## Cs2RbGaBi2 (Ibam)
r2SCAN+rVV10 results
NN Ga–Bi separation: 2.85 Å
NN Rb–Bi separation: 3.67 Å
NN Cs–Bi separation: 3.73 Å

## LaInSn2Cl8 (P-1)
r2SCAN+rVV10 results
NN Sn–Cl separation: 2.53 Å
NN La–Cl separation: 2.78 Å
NN In–Cl separation: 3.09 Å